First-principles data

1. Co substituting for Ru at the coincidence interface of RuAl(110) with Ti-terminated TiN(111), substituting on the most open Ru site, one solute atom per 1.64 nm², matched at 13:21 surface cells, rotated by 11.3°, TiN strained by 1.7% and -1.2%: r2SCAN (remark: not checked against measurements; an idealized interface, with no sites tried inside the TiN) segregation energy relative to a substitutional site in bulk RuAl (negative = favorable segregation) 0.36 eV
2. W replacing Ru at the Σ9 (221) symmetric tilt boundary about [1-10] in CsCl-type RuAl, one solute per 0.80 nm² of boundary area: PBEsol (remark: not checked against measurements) E_seg at the most stable segregation site, relative to a substitutional site in bulk RuAl (negative if bound) -1.04 eV
3. substitutional Ta on Al sites at the RuAl(110)/O-terminated α-quartz SiO2(0001) coincidence interface, solute occupying an Al site 0.5 Å from the interface plane, one per 1.26 nm², surface cells matched 10:6, rotated by 0°, SiO2 strained 1.1% and -1%: r2SCAN (remark: not checked against measurements; an idealized interface, with no sites tried inside the SiO2; the partner has distorted; may not be fully relaxed; the host has moments that may be an artifact; the interface was relaxed in a higher electronic state) segregation energy relative to a substitutional site in bulk RuAl (negative = favorable segregation) 0.49 eV